{"compound": "VCrB3", "space_group": "Cmcm", "system": "(131) face, outermost layer B, subsurface CrB2", "method": "r2SCAN meta-GGA", "outward displacement of the outermost B atoms relative to the slab centre [Å]": -0.06}
{"compound": "Sr2Au3InGe4", "space_group": "P-4m2", "system": "(001) face, outermost layer a half-occupied layer of AuIn, subsurface Ge", "method": "r2SCAN meta-GGA", "outward displacement of the outermost Au atoms relative to the slab centre [Å]": -0.76, "outward displacement of the outermost In atoms relative to the slab centre [Å]": -0.46}
{"compound": "Ni", "system": "(110) face, outermost layer a half-occupied layer of Ni, subsurface Ni", "method": "r2SCAN meta-GGA", "outward displacement of the outermost Ni atoms relative to the slab centre [Å]": -0.15}
{"compound": "La3MoN5", "space_group": "I4/mcm", "system": "(100) surface, ending in La over 2 N", "method": "r2SCAN meta-GGA", "outward displacement of the outermost La atoms relative to the slab centre [Å]": -0.38}
{"compound": "antiperovskite Fe3RhN", "space_group": "Pm-3m", "system": "(110) face, outermost layer a half-occupied layer of Fe, subsurface FeRhN", "method": "r2SCAN meta-GGA", "outward displacement of the outermost Fe atoms relative to the slab centre [Å]": -0.20}
{"compound": "Pt5InSi", "space_group": "P4/mmm", "system": "(112) face, outermost layer 2 Pt, subsurface PtInSi", "method": "r2SCAN meta-GGA", "outward displacement of the outermost Pt atoms relative to the slab centre [Å]": -0.12}
{"compound": "Li2Sr3", "space_group": "P42/mnm", "system": "(100) surface, ending in half a plane of Sr over 2 Li", "method": "r2SCAN meta-GGA", "outward displacement of the outermost Sr atoms relative to the slab centre [Å]": -0.20}
{"compound": "BaCF", "space_group": "C2/m", "system": "(20-1) face, outermost layer F, subsurface C", "method": "r2SCAN meta-GGA", "outward displacement of the outermost F atoms relative to the slab centre [Å]": -0.19}
{"compound": "YIr2Si2", "space_group": "P4/nmm", "system": "(100) surface, ending in YIr2Si2 over YIr2Si2", "method": "r2SCAN meta-GGA", "outward displacement of the outermost Y atoms relative to the slab centre [Å]": -0.19, "outward displacement of the outermost Si atoms relative to the slab centre [Å]": 0.06}
{"compound": "Sr2CoN2", "space_group": "I4/mmm", "system": "(001) face, outermost layer Sr, subsurface N", "method": "r2SCAN meta-GGA", "outward displacement of the outermost Sr atoms relative to the slab centre [Å]": 0.04}
{"compound": "C14H18Cu2N2O14", "space_group": "P-1", "system": "(01-1) face, outermost layer H (out of HO), subsurface HO, 2 H, 2 H, O (out of HO) and H", "method": "r2SCAN+rVV10", "outward displacement of the outermost H atoms relative to the slab centre [Å]": -0.10}
{"compound": "MnCo5Al6", "space_group": "Cmmm", "system": "(001) surface, ending in half a plane of MnCo2 over 3 Al", "method": "r2SCAN meta-GGA", "outward displacement of the outermost Mn atoms relative to the slab centre [Å]": 0.34, "outward displacement of the outermost Co atoms relative to the slab centre [Å]": -0.08}